Compound	Space group	Method	Remark	E_f [eV/atom]
tetragonal Ta₂VW₃	P4/mmm, #123	mBEEF	doubtful: it includes the strain energy of another functional's geometry	-0.1